DFT results

- SiO2(101) (α-cristobalite, 4.9 single silanols/nm²), band of the O-H stretch of hydrogen-bonded OH bonded to Hf and Si (one mode per cell) at the reacting site before the step O-HfCl3* + tBuOH → O-HfCl2(OtBu)* + HCl (earlier: HfCl4 binds at O-H and loses Cl as HCl), supercell cross-section 1.6 nm²: rev-vdW-DF2 average bond length for the stretching mode 0.990 Å